DFT results

1. substitutional Ge on an Ga site near the amorphous Al$_{2}$O$_{3}$/amorphous InGa$_{3}$Zn$_{2}$O$_{8}$ interface, 2.1 Å into the amorphous InGa3Zn2O8 from interface 1: r2SCAN meta-GGA (remark: one site in one model; shallow levels aren't counted) lowest-formation-energy charge state across the whole amorphous InGa$_{3}$Zn$_{2}$O$_{8}$ band gap 1 e
2. substitutional Al on an Ga site near the amorphous HfO$_{2}$/amorphous InGa$_{3}$Zn$_{2}$O$_{8}$ interface, 1.1 Å into the amorphous InGa3Zn2O8 from interface 1: TASK (remark: one site in one model; shallow levels aren't counted) lowest-formation-energy charge state across the whole amorphous InGa$_{3}$Zn$_{2}$O$_{8}$ band gap 0.00 e